Simulation summary

We ran HSE06 on r²SCAN geometries on InAlP2 (P-4m2) with Cd on 12.5% of the In sites (1.4×10²¹ cm⁻³) (ordered alloy, periodic array of neutral dopants, at the undoped r2SCAN lattice, no spin-orbit coupling) (remark: this method missed its lab check) and found that its hole conductivity effective mass is 0.692 m₀ and its ħω_p is 1.65 eV.
When a free-standing (100) film of 6 cation layers cut from polar orthorhombic (Pca21) Hf0.5Zr0.5O2 (polar axis c, Hf and Zr in alternate planes, with 2 H2O taken up on each face per 26 Å² cell) is calculated with r²SCAN+rVV10 (remark: this method missed its lab check), the γ_surf (mean of both faces, relative to the crystal and free H2O at 0 K) is -0.1 J/m2.